DFT results

Cu7Cd in Fm-3m, +1.5% uniaxial strain along [001], other dimensions held by DFT (PBEsol) → density of states within about 0.2 eV of the Fermi level 0.316 states/eV per atom, energy relative to the unstrained cell 1.372 meV/atom, uniaxial stress, positive in tension 2.568 GPa
LuFeNS in P4/mmm by DFT (r2SCAN) (remark: not the ground state) → volume 14.7 Å³/atom